First-principles data

Q: What does HSE06 with spin-orbit coupling give for Li3Ti4Pd2Pt2In3Sn in Cm?
A: The calculated band gap is 0.95 eV.